When the reaction Y-O + NH3 → Y-NH2 + H-O of one molecule with one Y-O bond in Y2O3 in the amorphous state (at one representative 2.44 Å Y–O bond, attacked Y coordinated by 6 O, leaving O by 4 Y at 100°, 106° and 142° to that bond) is calculated with PBE0-D3(BJ) on r²SCAN+rVV10 geometries (remark: a learned potential made the glass), the theoretical band gap at Γ of the host cell before the molecule is added is 5.95 eV and the theoretical Γ-point band gap of the supercell in the pre-reaction complex is 6.12 eV.
We ran HSE06 on r²SCAN geometries on an O atom (bonded to 3 Ga; 3.46 Å from the defect) at interstitial H (charge +1; as a hydroxyl; nearest metals Ga at 2.5 Å, Ga at 2.6 Å, In at 2.8 Å, Ga at 2.8 Å and In at 2.9 Å) in indium gallium oxide (amorphous, 1 In per 5 Ga) (remark: such values missed their lab check; a learned potential made the glass) and found that its C_Q (e²qQ/h) of ¹⁷O is 4.28 MHz.
We ran r²SCAN+rVV10 on r²SCAN geometries on the recoil ejection of O from the surface of fluorinated bixbyite In2O3(111) (3.4 bridging F nm⁻²) (T = 0 K, cell area A = 1.78 nm², outward recoil ⊥ surface, O bound to 3 substrate In atoms, height −0.63 Å relative to the topmost atom) (remark: not checked against measurements) and found that its neutral O removal energy at frozen geometry is 6.33 eV.
When one Ir adatom at the A step of Au(111), the step with a square microfacet is calculated with transition-state theory on r²SCAN+rVV10 (remark: this method missed its lab check on barriers; the adatom is metastable, as it's lower once it enters or rearranges the surface; the prefactor is assumed, and may be tenfold off; only a scale, as the barrier is under 3 kT), the single-path rate of adatom descent at the step via atomic exchange at 25 °C is 2.4e+12 s⁻¹, the single-path rate of adatom descent at the step via atomic exchange at 100 °C is 2.5e+12 s⁻¹, the single-path rate of adatom descent at the step via atomic exchange at 250 °C is 2.6e+12 s⁻¹ and the single-path rate of adatom descent at the step via atomic exchange at 400 °C is 2.7e+12 s⁻¹.
When W on Hf's site next to Y on Hf's site in HfZrO4 (space group Pc) (an ordered alloy, in its lowest form at each charge) is calculated with r2SCAN (remark: not checked against measurements), the lowest eigenvalue of the elastic dipole tensor in charge state +1, with the Fermi level at the VBM (positive for lattice expansion) is -0.4 eV, the intermediate principal component of the defect elastic dipole in charge state +1, Fermi energy at the valence-band maximum, positive for a defect that expands the host is 4.2 eV and the largest principal value of the elastic dipole tensor in charge state +1 with the Fermi level at the VBM (positive for lattice expansion) is 6.8 eV.
We ran HSE06 on r²SCAN geometries on an O atom (neighbours Ga at 2.07 Å (which has 6 O), In at 2.11 Å (6 O), In at 2.14 Å (6 O), In at 2.42 Å (7 O); 3.67 Å from the defect) at an O vacancy (charge +2; the missing O was bonded to 2 In and 2 Ga; nearest metals In at 1.8 Å, Ga at 2.1 Å, In at 2.2 Å, Ga at 2.6 Å and Ga at 3.4 Å) in amorphous In-Ga oxide (In:Ga = 2:1) (remark: such values missed their lab check; a learned potential made the glass; includes a lasting rearrangement of the glass) and found that its C_Q (e²qQ/h) of ¹⁷O is -2.00 MHz and its ηQ is 0.79.
When an ordered monolayer of the thiol C11H25NS (R-SH → RS* + ½ H2, R = 11-aminoundecyl) on pristine (110) face of NiAl (packing density 4.33 molecules/nm², 1 per supercell) is calculated with rev-vdW-DF2 (remark: this kind of calculation missed its lab check), the d_SAM (top uncoated-surface atom to top adsorbate atom, excl. H) is 13.7 angstrom.
We ran ωB97M-V/SMD//B3LYP-D4 on the aqueous cleavage of the Al-N bond of AlF2(H2O)-NHAl(OH)2(H2O) (a cluster model of AlN) by water (3 further explicit waters, in pure water, hydrolysis) (remark: this method missed its lab check; the metal has fewer neighbors than in many solids, so may react far more easily than its film; the metal may hold too few waters; ωB97M-V's barriers on metals are below measured ones; forms with a further bridge, which can be much lower, were left out) and found that its in vacuo electronic energy contribution to the free energy of activation at 25 °C is 65.5 kJ/mol, its continuum solvation contribution to the Gibbs energy of activation at 25 °C is 10.5 kJ/mol, its zero-point component ΔE_ZPE of the Gibbs activation energy at 25 °C is -12.0 kJ/mol, its finite-temperature enthalpy correction to the Gibbs free energy barrier (without ZPVE) at 25 °C is -0.2 kJ/mol and its entropic contribution (−TΔS‡) to the Gibbs free energy of activation at 25 °C is -1.8 kJ/mol.
We ran DD-r²SCAN on a complex of an oxygen vacancy and zirconium replacing gallium (V_O–Zr_Ga) in β-gallium sesquioxide (CN(Ga site) = 6 O at 2.00 Å on average, CN(O site) = 3 Ga at 1.87 Å on average, total moment 1 μ_B in the +2 charge state and 0 μ_B in the +1 charge state, using the metastable structure of the +2 charge state) (remark: one charge is never the lowest (negative U); the pair isn't bound at some charges; the host also self-traps holes; such values missed their lab check) and found that its vertical emission energy for radiative capture of a hole by the defect in charge state +1 is 0.92 eV and its vertical optical transition energy for hole ionization at q = +2 is 3.88 eV.
When Ga-for-Zr substitution in amorphous Ru50Zr50 (mean across local environments, one per site) is calculated with RPBE on r²SCAN geometries (remark: not checked against measurements; a learned potential made the glass; only 1 site gave a value), the ΔE_sub, reference: bulk Ga, bulk Zr is 0.65 eV.
When polar o-phase (Pca21) ZrO2(001) with RuAl(110) top and bottom contacts shorted together (8 cation planes thick, CsCl-type RuAl strained to fit the film, abrupt single-domain model, polarization counted from cubic fluorite, polarized from bottom to top, with one O moved from the film's outermost layer into the electrode at the top interface, one per 80 Å², neutral cell, planes counted from the interface that the polarization points away from) is calculated with r²SCAN+rVV10 (remark: not checked against measurements), the mean cation Bader charge q_Bader in cation plane 7 is 2.67 e and the mean cation Bader charge q_Bader in cation plane 8 is 2.27 e.
When IrF* + H* → Ir* + HF* on Ir(100) is calculated with harmonic transition-state theory on optB88-vdW//rev-vdW-DF2 (remark: the same calculation in rev-vdW-DF2 missed its lab check on barriers; the saddle is only one stage's, and another may be higher; DFT didn't follow the whole path), the log10 of the forward rate coefficient in s⁻¹ per surface site at 200 °C, for unit coverages of the reactants is -1.7, the log10 of the forward rate coefficient in s⁻¹ per surface site at 300 °C, for unit coverages of the reactants is 0.9, the log10 of the forward rate coefficient in s⁻¹ per surface site at 400 °C, for unit coverages of the reactants is 2.8 and the lg(k_rev/s⁻¹) at 300 °C, site-normalised, unit coverages is 11.6.